DFT results

gallium aluminum phosphide Ga₂AlP₃ (P3m1, no. 156), In-on-Al substitution (InAl) (site 1 of 2), 1 in 8
functional: HSE06@PBE
calculated widest gap near the Fermi level: 2.201 eV
calculated gap between filled and empty levels: 2.201 eV

Mo4S2Se3Te3 (P1), neutral Te-on-S antisite (site 2 of 2), 24-atom cell
functional: HSE06
calculated widest gap near the Fermi level: 1.186 eV
calculated gap between filled and empty levels: 1.186 eV

magnesium mercury selenide MgHgSe₂ (P2₁/m, no. 11)
functional: r2SCAN
calculated widest gap near the Fermi level: 0.900 eV
calculated gap between filled and empty levels: 0.900 eV

Sb₂AsS₂ (C2/m, no. 12)
functional: HSE06+D3(BJ)
calculated widest gap near the Fermi level: 0.610 eV
calculated gap between filled and empty levels: 0.610 eV

Na₂TiTeO₆ (R3, no. 146), S-on-O substitution (SO) (site 2 of 2), 1 in 18
functional: DSH
calculated widest gap near the Fermi level: 4.689 eV
calculated gap between filled and empty levels: 4.689 eV

In5Al2As6Sb (Cm), neutral H interstitial, 28-atom cell
functional: HSE06
calculated widest gap near the Fermi level: 0.638 eV
calculated gap between filled and empty levels: 0.000 eV

Cd₂SSe (R3m, no. 160)
functional: HSE06
calculated widest gap near the Fermi level: 1.586 eV
calculated gap between filled and empty levels: 1.586 eV

triclinic CuWO₄ (P1̄, no. 2), Bi-on-Cu substitution (BiCu), 1 in 4
functional: HSE06
remark: not the ground state; doubtful: the cell isn't fully relaxed
calculated widest gap near the Fermi level: 0.968 eV
calculated gap between filled and empty levels: 0.968 eV
net spin moment of the cell: 2 μB
largest spin moment on one atom: 0.782 μB
observed: undoped CuWO4 (P-1): band gap = 2.25 eV

copper mercury fluoride CuHgF₅ (C2/m, no. 12), Cd-on-Hg substitution (CdHg), 1 in 4
functional: HSE06
remark: doubtful: the cell isn't fully relaxed
calculated widest gap near the Fermi level: 2.348 eV
calculated gap between filled and empty levels: 2.348 eV
net spin moment of the cell: 0.000 μB
largest spin moment on one atom: 1.301 μB

CoBiAsO₅ (P1̄, no. 2), Sb-on-Bi substitution (SbBi), 1 in 4
functional: HSE06
calculated widest gap near the Fermi level: 3.871 eV
calculated gap between filled and empty levels: 3.871 eV
net spin moment of the cell: 12 μB
largest spin moment on one atom: 2.698 μB

aluminum selenide Al₂Se₅ (C2/m, no. 12)
functional: LDA
calculated widest gap near the Fermi level: 1.109 eV
calculated gap between filled and empty levels: 1.109 eV

Rb₂CdCl₂Br₂ (I4/mmm, no. 139)
functional: N12
calculated widest gap near the Fermi level: 2.883 eV
calculated gap between filled and empty levels: 2.883 eV

HgZnS2 (Pm)
functional: r²SCAN0
calculated widest gap near the Fermi level: 2.284 eV
calculated gap between filled and empty levels: 2.284 eV

potassium lanthanum tantalum oxide KLa₂TaO₆ (R3, no. 146), Cs-on-K substitution (CsK), 1 in 4
functional: r²SCAN+D3(BJ)
calculated widest gap near the Fermi level: 4.164 eV
calculated gap between filled and empty levels: 4.164 eV

Cu2HgO4 (I41/a), Ga substituting for Hg, 1 in 4
functional: r²SCAN+D3(BJ)-ATM
calculated widest gap near the Fermi level: 0.447 eV
calculated gap between filled and empty levels: 0.000 eV

GeC (P3m1, no. 156), B-on-Ge substitution (BGe) (site 5 of 5), 1 in 15
functional: PBEsol
calculated widest gap near the Fermi level: 1.673 eV
calculated gap between filled and empty levels: 0.000 eV